Calculations on Pt3S4 [R-3m] with vdW-DF-cx yield a magnetic moment of 0.0 μB per atom.

Calculations on Tb6Ni2Ga [Immm, no. 71] with r²SCAN (remark: 4f moments left out) yield a magnetic moment of 0.0 μB per atom.

Calculations on Mg2Ag6Ga3 [P-1, no. 2] with r²SCAN yield a magnetic moment of 0.0 μB per atom.

Calculations on TiSe5 [Cmcm, no. 63] with vdW-DF3-opt2 yield a magnetic moment of 0.0 μB per atom.